Calculated properties

Fe (iron) (space group Im-3m) (relaxed from Fmmm) was studied in PBEsol, where its net spin moment equals 2.2 μB/atom. Experiment gives it a saturation moment per atom of 2.2 μB (bulk).
Within LDA, H2PbNi2As2O10 (space group C2/m) (remark: not the ground state) is found to have a net spin moment of 0.1 μB/atom.
Within r2SCAN+rVV10, NiY<sub>2</sub>O<sub>4</sub> (space group I4/mmm) is found to have a net spin moment of 0.3 μB/atom.
NiZnNI (space group R3m) was studied in LDA, where its net spin moment equals 0.4 μB/atom.
Within PBE, Ge<sub>3</sub>NiP<sub>3</sub> (space group P2<sub>1</sub>) is found to have a net spin moment of 0.0 μB/atom.
Within PBE, Sr<sub>2</sub>CoMnO<sub>5</sub> (space group P4/mmm) (ε_[001] = -1.2%, uniaxial) is found to have a net spin moment of 0.6 μB/atom.
Within PBEsol+U, CdCo<sub>2</sub>SnO<sub>6</sub> (space group R3) (at the lattice parameters of CdTi<sub>2</sub>SnO<sub>6</sub>) is found to have a net spin moment of 0.6 μB/atom.
Fe<sub>2</sub>Co<sub>4</sub>PbSi (space group R-3m) was studied in RPBE, where its net spin moment equals 1.2 μB/atom.
Within PBE, MnFeCo<sub>3</sub>Ni<sub>3</sub> (space group P4mm) is found to have a net spin moment of 1.5 μB/atom.
Within PBEsol, a two-dimensional structure of MnFeP<sub>2</sub>S<sub>6</sub> is found to have a net spin moment of 0.8 μB/atom.
Within PBEsol, Fe<sub>3</sub>TeO<sub>6</sub> (space group R-3) (remark: not the ground state) is found to have a net spin moment of 1.2 μB/atom.
Within PBEsol, CoPd<sub>3</sub>Fe<sub>2</sub> (space group Amm2) is found to have a net spin moment of 1.4 μB/atom.
Within PBE+U, TlTiV<sub>2</sub>F<sub>10</sub> (space group Fdd2) is found to have a net spin moment of 0.0 μB/atom.
Within LDA, Co<sub>4</sub>NiGe (space group P-6m2) (pressure: 2.5 GPa) is found to have a net spin moment of 0.8 μB/atom.
Within PBEsol, LuLaRu<sub>6</sub>Sn<sub>4</sub> (space group P6/mmm) (pressure: 3 GPa) is found to have a net spin moment of 0.1 μB/atom.
Cu<sub>2</sub>Sc<sub>3</sub>GaO<sub>8</sub> (space group R-3m) ((11-20) in-plane biaxial strain of +3%, no out-of-plane cell relaxation) was studied in PBE, where its net spin moment equals 0.1 μB/atom.
Within PBE, Hf<sub>6</sub>Co<sub>15</sub>Ni<sub>8</sub> (space group Fm-3m) is found to have a net spin moment of 0.6 μB/atom.
Bi2RuScO6 (space group P4/mmm) (under 8 GPa pressure) was studied in r2SCAN, where its net spin moment equals 0.1 μB/atom.
Within r2SCAN, rhombohedral dichromium triselenide (space group R-3) ((0001) in-plane biaxial strain of +2.4%, no out-of-plane cell relaxation) is found to have a net spin moment of 1.2 μB/atom.
Within PBE, TaNb<sub>3</sub>Co<sub>8</sub> (space group R3m) (ε_[0001] = -0.8%, uniaxial) (remark: doubtful) is found to have a net spin moment of 0.1 μB/atom.
Within LDA, B1 ferrous oxide ((001) in-plane biaxial strain of +2%, no out-of-plane cell relaxation) (remark: doubtful) is found to have a net spin moment of 1.9 μB/atom.
Ba<sub>2</sub>ZrRuO<sub>6</sub> (space group Fm-3m) ((001) in-plane biaxial strain of -3%, no out-of-plane cell relaxation) was studied in PBEsol, where its net spin moment equals 0.2 μB/atom.
Fe<sub>6</sub>PtCu (space group P4/mmm) (at the lattice parameters of Fe<sub>6</sub>PtAu) was studied in PBEsol, where its net spin moment equals 2.0 μB/atom.
TaMoIrCo5 (space group Amm2) was studied in r2SCAN (remark: doubtful), where its net spin moment equals 0.4 μB/atom.